DFT results

Crystal & Symmetry & System & Method & Remark & Result & experiment \\
\hline
MgCdZn4O6 & P2/m & - & GGA-PBE & - & electron effective mass 0.19 m_e & - \\
trigonal ordered AlP$_{0.5}$As$_{0.5}$ & P3m1, No. 156 & - & GFN1-xTB (tight binding) & - & shear modulus (Hill average) 32.96 GPa; Young's modulus (Hill average) 85.21 GPa; elastic constant C11 116.7 GPa; elastic constant C12 51.73 GPa; elastic constant C13 35.47 GPa; elastic constant C33 137.2 GPa & - \\
hexagonal WTiN$_2$ & P$\bar{6}$m2, No. 187 & external pressure of 2 GPa & revPBE & - & density of states within about 0.2 eV of the Fermi level 0.454 states/eV per atom; mean Fermi velocity 2.482 10⁵ m/s & - \\
orthorhombic Ti$_2$TaC$_3$ & Immm, No. 71 & sheared by +6.75% between the [001] and [100] axes & vdW-DF & - & calculated band gap 0.0 eV & - \\
monoclinic TaAg$_3$Eu$_2$N$_4$ & C2/c, No. 15 & - & PBE+U & - & largest spin moment on one atom 6.710 μB & - \\
Cu7Ga & P2/m & - & PET-OMAD-S (machine-learned potential) & - & lowest optical phonon at the zone centre (negative if imaginary) 71.85 cm⁻¹ & - \\
orthorhombic RuY$_3$ & Pnma, No. 62 & -3% biaxial strain in (001), no Poisson relaxation & GGA-PBEsol & - & mean distance to the nearest neighbour 2.707 Å; shortest distance from Y to its first shell of neighbours 2.654 Å; longest distance from Y to its first shell of neighbours 2.892 Å & - \\
monoclinic Cd$_2$As$_3$I & C2/c, No. 15 & +4.5% biaxial strain in (001), no Poisson relaxation & GGA-PBE & - & electron effective mass 0.29 m_e & - \\
B1 GaP & - & - & MACE-MPA-0 (machine-learned potential) & - & energy relative to the zinc blende structure 355.0 meV/atom & - \\
rhombohedral ordered ScTa$_{0.5}$Nb$_{0.5}$Se$_3$ & R3, No. 146 & ε$_{biax}$ = +2% in the (0001) plane & GGA-PBE & - & strain normal to the (0001) plane -1.610 % & - \\
rhombohedral CdPbTe$_2$ & R$\bar{3}$m, No. 166 & - & GGA-PBE & doubtful & density of states within about 0.2 eV of the Fermi level 0.096 states/eV per atom & - \\
rhombohedral PbSnSi$_6$ & R3m, No. 160 & - & GFN1-xTB (tight binding) & - & volume 25 Å³/atom & - \\
hexagonal MoP & - & - & GGA-PBE & - & formation energy -0.7 eV/atom & - \\
tetragonal AlSb & P4/mmm, No. 123 & - & r²SCAN & doubtful & density of states within about 0.2 eV of the Fermi level 0.443 states/eV per atom; mean Fermi velocity 9.910 10⁵ m/s & - \\
MgZnSnO4 & Imma & +2.4% biaxial strain in the (001) plane, other dimensions held & SevenNet-l3i5 (machine-learned potential) & - & energy relative to the unstrained cell 12.15 meV/atom; mean in-plane stress, positive in tension 6.492 GPa & - \\
orthorhombic Ti$_2$NF$_2$I & Pmmm, No. 47 & - & LDA & - & calculated band gap 0.0 eV & - \\
cubic KGeI$_3$ & - & - & GGA-PBEsol & - & formation energy -0.9 eV/atom & - \\
orthorhombic Co$_3$Mn$_3$Ge$_2$ & Amm2, No. 38 & - & r2SCAN+rVV10 & doubtful & volume 13 Å³/atom & - \\
zinc-blende AlAs & F-43m & -1.6% biaxial strain in the (110) plane & r²SCAN & doubtful: the result may have an error that comes from the set-up or the analysis & electron effective mass 0.32 m_e & unstrained AlAs (zincblende, F-43m): electron mass = 0.35 m_e (X minimum) \\
orthorhombic InNi$_2$Sb$_3$O$_8$ & Ama2, No. 40 & - & r²SCAN & - & magnetic moment 0.0 μB/atom & - \\
Li2PBiO6 & R3 & - & PET-OMAD-S+D3(BJ) (machine-learned potential) & - & volume 10 Å³/atom & - \\
cubic ZnSeO$_4$ & F$\bar{4}$3m, No. 216 & - & GGA-PBEsol & - & density 3.522 g/cm³; mean distance to the nearest neighbour 1.884 Å; lattice constant a 7.324 Å; mean distance from the Zn site to its 12 nearest neighbours 3.025 Å & - \\
tetragonal WRbAs$_2$F & P4/mmm, No. 123 & - & GGA-PBEsol & - & density of states within about 0.2 eV of the Fermi level 0.576 states/eV per atom & - \\
tetragonal VTiLa$_2$O$_6$ & P4/mmm, No. 123 & - & GGA-PBEsol & - & magnetic moment 0.1 μB/atom & - \\
monoclinic ordered Ba$_{1.5}$Ca$_{0.5}$CoO$_3$ & Cm, No. 8 & - & PBE+U & - & volume 17 Å³/atom & - \\
GaNbSe2Te2 & P-6m2 & - & LDA+SOC & - & density of states within about 0.2 eV of the Fermi level 1.096 states/eV per atom & - \\
trigonal AlGaInP$_3$ & P3m1, No. 156 & - & r²SCAN & - & shear modulus (Hill average) 45.21 GPa; Young's modulus (Hill average) 114.5 GPa; elastic constant C11 149.5 GPa; elastic constant C12 50.97 GPa; elastic constant C13 42.39 GPa & - \\
rhombohedral PI$_3$ & R$\bar{3}$, No. 148 & - & rev-vdW-DF2 & doubtful & electron effective mass 0.71 m_e & - \\
gamma-TiH & P42/mmc & - & GGA-PBE & - & lattice constant a 2.949 Å; lattice constant c 4.597 Å; density 4.061 g/cm³; mean distance to the nearest neighbour 1.869 Å & - \\
trigonal ordered Cd$_{0.5}$Zn$_{0.5}$S & P3m1, No. 156 & - & LDA & - & volume 21 Å³/atom & - \\
Ge2Si & P3m1 & - & LDA & - & elastic constant C33 178.6 GPa; elastic constant C44 53.96 GPa; Poisson's ratio (Hill average) 0.207; Vickers hardness (empirical estimate) 9.005 GPa; longitudinal speed of sound in a polycrystal 5.939 km/s; transverse speed of sound in a polycrystal 3.612 km/s & - \\
monoclinic ordered SnS$_{0.75}$Se$_{1.25}$ & Cm, No. 8 & ε$_{biax}$ = -1% in the (100) plane & LDA & - & volume 23 Å³/atom & - \\